Computed values

| formula | system | functional | result |
|---|---|---|---|
| pair of neutral Ne and Pd atoms in vacuum | lowest electronic state found, spin-unrestricted | scalar-relativistic r2SCAN | total spin squared ⟨S²⟩ at an interatomic distance of 0.2 Å 0.00; total spin squared ⟨S²⟩ at an interatomic distance of 0.25 Å 0.00; total spin squared ⟨S²⟩ at an interatomic distance of 0.3 Å 0.00; total spin squared ⟨S²⟩ at an interatomic distance of 0.35 Å 0.00; total spin squared ⟨S²⟩ at an interatomic distance of 0.4 Å 0.00; total spin squared ⟨S²⟩ at an interatomic distance of 0.45 Å 0.00 |
| pair of neutral F and Ru atoms in vacuum | lowest electronic state found, spin-unrestricted | scalar-relativistic r2SCAN | total spin squared ⟨S²⟩ at an interatomic distance of 1.1 Å 0.76; total spin squared ⟨S²⟩ at an interatomic distance of 1.2 Å 3.75; total spin squared ⟨S²⟩ at an interatomic distance of 1.3 Å 3.75; total spin squared ⟨S²⟩ at an interatomic distance of 1.4 Å 3.75; total spin squared ⟨S²⟩ at an interatomic distance of 1.5 Å 3.75; total spin squared ⟨S²⟩ at an interatomic distance of 1.6 Å 3.76 |
| an isolated pair of neutral B and Sb atoms | lowest electronic state found, spin-unrestricted | scalar-relativistic r2SCAN | total spin squared ⟨S²⟩ at an interatomic distance of 0.125 Å 0.56; total spin squared ⟨S²⟩ at an interatomic distance of 0.15 Å 0.00; total spin squared ⟨S²⟩ at an interatomic distance of 0.2 Å 0.00; total spin squared ⟨S²⟩ at an interatomic distance of 0.25 Å 0.00; total spin squared ⟨S²⟩ at an interatomic distance of 0.3 Å 0.00; total spin squared ⟨S²⟩ at an interatomic distance of 0.35 Å 0.00 |
| pair of neutral S and Pt atoms in vacuum | lowest electronic state found, spin-unrestricted | scalar-relativistic r2SCAN | total spin squared ⟨S²⟩ at an interatomic distance of 0.3 Å 0.00; total spin squared ⟨S²⟩ at an interatomic distance of 0.35 Å 0.00; total spin squared ⟨S²⟩ at an interatomic distance of 0.4 Å 0.00; total spin squared ⟨S²⟩ at an interatomic distance of 0.45 Å 0.00; total spin squared ⟨S²⟩ at an interatomic distance of 0.5 Å 0.00; total spin squared ⟨S²⟩ at an interatomic distance of 0.6 Å 0.00 |
| an isolated pair of neutral H and As atoms | lowest electronic state found, spin-unrestricted | scalar-relativistic r2SCAN | total spin squared ⟨S²⟩ at an interatomic distance of 0.6 Å 2.01; total spin squared ⟨S²⟩ at an interatomic distance of 0.7 Å 2.01; total spin squared ⟨S²⟩ at an interatomic distance of 0.8 Å 2.01; total spin squared ⟨S²⟩ at an interatomic distance of 0.9 Å 2.01; total spin squared ⟨S²⟩ at an interatomic distance of 1 Å 2.01; total spin squared ⟨S²⟩ at an interatomic distance of 1.1 Å 2.01 |
| an isolated pair of neutral Mg and Ba atoms | lowest electronic state found, spin-unrestricted | scalar-relativistic r2SCAN | total spin squared ⟨S²⟩ at an interatomic distance of 3 Å 2.03; total spin squared ⟨S²⟩ at an interatomic distance of 3.25 Å 2.03; total spin squared ⟨S²⟩ at an interatomic distance of 3.5 Å 0.65 |
| pair of neutral O and Mg atoms in vacuum | lowest electronic state found, spin-unrestricted | scalar-relativistic r2SCAN | total spin squared ⟨S²⟩ at an interatomic distance of 0.07 Å 2.00; total spin squared ⟨S²⟩ at an interatomic distance of 0.1 Å 2.00; total spin squared ⟨S²⟩ at an interatomic distance of 0.125 Å 0.42; total spin squared ⟨S²⟩ at an interatomic distance of 0.15 Å 0.00; total spin squared ⟨S²⟩ at an interatomic distance of 0.2 Å 0.00; total spin squared ⟨S²⟩ at an interatomic distance of 0.25 Å 0.00 |
| pair of neutral Na and In atoms in vacuum | lowest electronic state found, spin-unrestricted | scalar-relativistic r2SCAN | total spin squared ⟨S²⟩ at an interatomic distance of 1.1 Å 2.03; total spin squared ⟨S²⟩ at an interatomic distance of 1.2 Å 2.02; total spin squared ⟨S²⟩ at an interatomic distance of 1.3 Å 2.02; total spin squared ⟨S²⟩ at an interatomic distance of 1.4 Å 2.02; total spin squared ⟨S²⟩ at an interatomic distance of 1.5 Å 2.01; total spin squared ⟨S²⟩ at an interatomic distance of 1.6 Å 2.01 |
| an isolated pair of neutral P and Cl atoms | lowest electronic state found, spin-unrestricted | scalar-relativistic r2SCAN | total spin squared ⟨S²⟩ at an interatomic distance of 0.15 Å 0.00; total spin squared ⟨S²⟩ at an interatomic distance of 0.2 Å 0.00; total spin squared ⟨S²⟩ at an interatomic distance of 0.25 Å 0.00; total spin squared ⟨S²⟩ at an interatomic distance of 0.3 Å 0.00; total spin squared ⟨S²⟩ at an interatomic distance of 0.35 Å 0.00; total spin squared ⟨S²⟩ at an interatomic distance of 0.4 Å 1.00 |
| pair of neutral Li and Xe atoms in vacuum | lowest electronic state found, spin-unrestricted | scalar-relativistic r2SCAN | total spin squared ⟨S²⟩ at an interatomic distance of 0.35 Å 0.75; total spin squared ⟨S²⟩ at an interatomic distance of 0.4 Å 0.75; total spin squared ⟨S²⟩ at an interatomic distance of 0.45 Å 0.75; total spin squared ⟨S²⟩ at an interatomic distance of 0.5 Å 0.75; total spin squared ⟨S²⟩ at an interatomic distance of 0.6 Å 0.75; total spin squared ⟨S²⟩ at an interatomic distance of 0.7 Å 0.75 |
| an isolated pair of neutral Na and K atoms | lowest electronic state found, spin-unrestricted | scalar-relativistic r2SCAN | total spin squared ⟨S²⟩ at an interatomic distance of 1.5 Å 0.00; total spin squared ⟨S²⟩ at an interatomic distance of 1.6 Å 0.00; total spin squared ⟨S²⟩ at an interatomic distance of 1.8 Å 0.00; total spin squared ⟨S²⟩ at an interatomic distance of 2 Å 0.00; total spin squared ⟨S²⟩ at an interatomic distance of 2.2 Å 0.00; total spin squared ⟨S²⟩ at an interatomic distance of 2.4 Å 0.00 |
| pair of neutral F and Ca atoms in vacuum | lowest electronic state found, spin-unrestricted | scalar-relativistic r2SCAN | total spin squared ⟨S²⟩ at an interatomic distance of 0.9 Å 0.75; total spin squared ⟨S²⟩ at an interatomic distance of 1 Å 0.75; total spin squared ⟨S²⟩ at an interatomic distance of 1.1 Å 0.75; total spin squared ⟨S²⟩ at an interatomic distance of 1.2 Å 0.75; total spin squared ⟨S²⟩ at an interatomic distance of 1.3 Å 0.75; total spin squared ⟨S²⟩ at an interatomic distance of 1.4 Å 0.75 |
| pair of neutral Nb and Ta atoms in vacuum | lowest electronic state found, spin-unrestricted | scalar-relativistic r2SCAN | total spin squared ⟨S²⟩ at an interatomic distance of 1.4 Å 0.00; total spin squared ⟨S²⟩ at an interatomic distance of 1.5 Å 0.00; total spin squared ⟨S²⟩ at an interatomic distance of 1.6 Å 2.00; total spin squared ⟨S²⟩ at an interatomic distance of 1.8 Å 2.01; total spin squared ⟨S²⟩ at an interatomic distance of 2 Å 1.01 |
| pair of neutral Te and Xe atoms in vacuum | lowest electronic state found, spin-unrestricted | scalar-relativistic r2SCAN | total spin squared ⟨S²⟩ at an interatomic distance of 2.4 Å 0.00; total spin squared ⟨S²⟩ at an interatomic distance of 2.6 Å 0.00; total spin squared ⟨S²⟩ at an interatomic distance of 2.8 Å 0.00; total spin squared ⟨S²⟩ at an interatomic distance of 3 Å 2.01; total spin squared ⟨S²⟩ at an interatomic distance of 3.25 Å 2.01; total spin squared ⟨S²⟩ at an interatomic distance of 3.5 Å 2.01 |
| pair of neutral Te and Hg atoms in vacuum | lowest electronic state found, spin-unrestricted | scalar-relativistic r2SCAN | total spin squared ⟨S²⟩ at an interatomic distance of 1.5 Å 0.00; total spin squared ⟨S²⟩ at an interatomic distance of 1.6 Å 0.00; total spin squared ⟨S²⟩ at an interatomic distance of 1.8 Å 0.00; total spin squared ⟨S²⟩ at an interatomic distance of 2 Å 0.00; total spin squared ⟨S²⟩ at an interatomic distance of 2.2 Å 0.00; total spin squared ⟨S²⟩ at an interatomic distance of 2.4 Å 0.00 |
| pair of neutral V and Ni atoms in vacuum | lowest electronic state found, spin-unrestricted | scalar-relativistic r2SCAN | total spin squared ⟨S²⟩ at an interatomic distance of 1.8 Å 3.96; total spin squared ⟨S²⟩ at an interatomic distance of 2 Å 4.25 |